Calculated properties

At the MS-PBEl level, TiMoC (R3m) shows a near-Fermi-level density of states (DOS, window half-width ≈ 0.2 eV) of 0.713 states/eV per atom and a Fermi velocity averaged over the Fermi surface of 2.563 10⁵ m/s.